First-principles data

| Formula | Symmetry | Functional | Result |
|---|---|---|---|
| O11 Ru4 Sr4 | P1, triclinic | HSE06 | calculated band gap 0.15 eV |
| C6H2BrClI2 | P2_1, monoclinic | r²SCAN+rVV10 | calculated least direct gap with spin-orbit coupling 2.91 eV |